First-principles data

## InSb3Se3Te3, sheet
r²SCAN results
remark: doubtful
ionization potential (IP): 5.45 eV

## hexagonal boron nitride (space group P-6m2), sheet, 3 layers
HSE06@PBE results
ionization potential (IP): 6.60 eV

## (101) tetragonal bismuth oxyselenide surface (space group I4/mmm), 3.7 Å film
PBE+D3(BJ) results
ionization potential (IP): 4.95 eV
experiment: Bi2O2Se (I4/mmm): ionisation energy 5.1 eV (n-type, valence band level)

## (110) tetragonal Y2Sc2InN5 surface (space group I4/mmm), 4.7 Å film
PBE results
ionization potential (IP): 3.26 eV

## monoclinic Hf2Sn2Se3S5 (space group Cm), sheet, 1 layer
PBE results
remark: doubtful
ionization potential (IP): 6.47 eV

## (11-20) rhombohedral sodium niobium oxide surface (space group R3c), 5.4 Å film
PBE0@PBE results
ionization potential (IP): 7.17 eV

## (010) orthorhombic aluminium tantalate surface (space group Pbcn), 5.7 Å film
PBE results
ionization potential (IP): 7.48 eV

## (100) monoclinic YScAlN3 surface (space group C2/m), 14.4 Å film
PBE results
ionization potential (IP): 3.29 eV

## monoclinic ordered SnS1.5Se0.5 (space group P21/m), sheet, 2 layers
r²SCAN results
ionization potential (IP): 6.51 eV

## hexagonal La2O3 (space group P-3m1), (0001) surface, 6.0 Å film
PBEsol+D3(BJ)+SOC results
ionization potential (IP): 5.56 eV

## HfZrO3Te, sheet
WC results
remark: doubtful
ionization potential (IP): 5.20 eV

## hexagonal indium(II) sulfide (space group P-6m2), sheet, 2 layers
LDA results
ionization potential (IP): 6.19 eV

## ordered GeSe0.75S0.25, sheet
optB86b-vdW results
ionization potential (IP): 4.43 eV

## (010) monoclinic Ge2BiSbTe5 surface (space group Cm), 12.1 Å film
PBEsol results
ionization potential (IP): 4.60 eV

## tetragonal tin tetrafluoride (space group I4/mmm), sheet, 3 layers
r2SCAN+D3(BJ) results
ionization potential (IP): 11.30 eV

## (100) tetragonal zirconium oxide surface, 5.4 Å film
r²SCAN results
ionization potential (IP): 4.98 eV

## (11-20) trigonal ordered Ga0.5In0.5Sb surface (space group P3m1), 8.8 Å film
LDA results
ionization potential (IP): 4.97 eV

## (001) cubic aluminium nitride surface (space group Fm-3m), 6.1 Å film
rSCAN results
ionization potential (IP): 5.08 eV
experiment: AlN (P63mc): ionisation energy 9.5 eV (air-exposed epitaxial film, unchanged after sputter and anneal, synchrotron ARUPS)

## rhombohedral GeSb2S2Te2 (space group R3m), sheet, 1 layer
TPSS results
remark: doubtful
ionization potential (IP): 6.32 eV

## KTlCl2 (space group P-3m1), (10-10) surface, 15.0 Å film
HSE06@PBE results
ionization potential (IP): 6.79 eV

## (11-20) rhombohedral Hg4ZnSeTe4 surface (space group R3m), 4.5 Å film
PBEsol results
ionization potential (IP): 5.14 eV

## WSSe (space group R3m), sheet, 1 layer
PBE+D3(BJ) results
remark: doubtful
ionization potential (IP): 5.03 eV

## (11-20) CuPt-ordered GaP0.5As0.5 surface (space group R3m), 5.9 Å film
r²SCAN results
ionization potential (IP): 5.39 eV

## (11-20) rhombohedral ordered PbS0.5Se0.5 surface (space group R-3m), 4.2 Å film
LAK results
ionization potential (IP): 4.93 eV